Simulation summary

Q: What does rMS-RPBEl give for CsRbV2N4 (cesium rubidium vanadium nitride) [F-43m]?
A: The ΔH_f is -0.60 eV/atom.

Task: estimate the HSE06 result for a neutral vacancy on the Ba sublattice (VBa) in BaLaAuTe3 (barium lanthanum gold telluride) [P2_1/m] (24-atom cell, from the pure elements) (remark: doubtful: it includes the strain energy of another functional's geometry).
Answer: formation energy E_f 5.56 eV